Calculated properties

Calculations on the cleavage of the Si–Si bond in the Si cluster model SiH2(SiH3)-SiH3 by aqueous F⁻ (associative pathway, 3 additional explicit waters, etchant concentration 1 mol/L) with r²SCAN-D4/SMD//B3LYP-D4 (remark: this method missed its lab check) yield a Gibbs free energy of the reactant complex relative to the separated reactants at 25 °C of 34.6 kJ/mol, a ΔG_TS1 relative to the sum of the isolated reactants (Si–F bond making, T = 25 °C) of 68.8 kJ/mol, a Gibbs free energy of the first intermediate (adduct) relative to the separated reactants at 25 °C of 61.5 kJ/mol, a ΔG of the second intermediate vs. separated reactants (bond broken, new group bound to the center, 25 °C) of 102.8 kJ/mol, a Gibbs free energy of TS3 (Si–O bond formation with H transfer) relative to the separated reactants at 25 °C of 96.4 kJ/mol and a Gibbs free energy of the product complex relative to the separated reactants at 25 °C of -18.3 kJ/mol.